Simulation summary

With r²SCAN+rVV10, we obtain for the etch step (*Ge)2(*SiH)SiH + F2(g) → (*Ge)2SiHF + *SiHF (F2 breaking the Si-Si dimer bond; Ge in place of two of the site's Si neighbours) on Si(100)-(2×1), with one H on each dimer atom (1.18 nm² cell) a ZPVE correction to ΔE<sub>rxn</sub> (product relative to separated reactants) of 0.09 eV.